DFT results

1. interstitial O in a stack of monoclinic HfO<sub>2</sub>(001) sandwiched between TiN(111) electrodes, in the electrode, 3.5 Å from interface 1, 6.3×10¹³ cm⁻²: LAK (remark: one site in one model; the defect moves or rebonds away from this site; only metastable here; not checked against measurements) formation energy at the electrode's Fermi level (against O2 molecules) 0.12 eV